Computed values

DFT (PBEsol) run on La3Cu3Sb4 [I-43d], -1.5% biaxial strain in the (110) plane finished: median energy of the optical transitions = 2.094 eV, energy relative to the unstrained cell = 5.867 meV/atom, mean in-plane stress, positive in tension = -2.668 GPa
r2SCAN meta-GGA run on Pt4HgCu5 [P4/mmm] finished: density of states within about 0.2 eV of the Fermi level = 0.590 states/eV per atom
r2SCAN meta-GGA run on Cd5Zn2Se2Te5 [R3m, No. 160], +0.8% [0001] uniaxial strain finished: mean transverse strain = -0.238 %
rev-vdW-DF2 run on Pb2Se3 [R-3c], +0.5% biaxial strain in the (0001) plane finished: volume = 31.3 Å³/atom
r2SCAN meta-GGA run on SrPdSb2O6 [R3, No. 146], cell parameters taken from SrPdBi2O6 finished: calculated smallest direct gap = 0.886 eV
r2SCAN meta-GGA run on BeCdHgTe3 [P3m1, No. 156] finished: volume = 31.1 Å³/atom
DFT (PBEsol) run on FeCuS3 [R-3] finished: formation energy = -0.32 eV/atom
DFT (PBEsol) run on Cr3Ni2 [P4/mmm, No. 123] (remark: doubtful) finished: formation energy = 0.25 eV/atom
rVV10 run on Rh5Co [P-3m1, No. 164], +0.5% (0001) biaxial strain finished: density of states within about 0.2 eV of the Fermi level = 1.444 states/eV per atom, spin polarisation near the Fermi level = -8.45 %, largest spin moment on one atom = 1.808 μB, orbital moment of the most magnetic element = 0.113 μB, energy relative to the unstrained cell = 1.137 meV/atom, mean in-plane stress, positive in tension = 2.520 GPa
PET-OMat-S (machine-learned potential) run on TaSb [P213, No. 198] finished: longitudinal speed of sound in a polycrystal = 4.068 km/s, transverse speed of sound in a polycrystal = 2.020 km/s, elastic Debye temperature = 247.8 K
PET-OMat-S (machine-learned potential) run on Al6N2P3As [P3m1, No. 156] finished: formation energy = -0.57 eV/atom
r2SCAN meta-GGA run on Ni2AgCu2In [P-6m2, No. 187] finished: formation energy = 0.17 eV/atom